Within DD-PBE0 on HSE06 geometries, the F_O-Zr_Al complex in corundum (Al₂O₃) (charge -1, spin 1/2, about C1 symmetry, nucleus: Al with 5 O at 1.81 to 2.06 Å, 2.67 Å from the atom with the most spin) (remark: the isotropic part lacks core polarization) is found to have an isotropic hyperfine parameter a for ²⁷Al of 104 MHz and a ²⁷Al dipolar hyperfine coupling b (A_∥ = a_iso + 2b) of 8.60 MHz.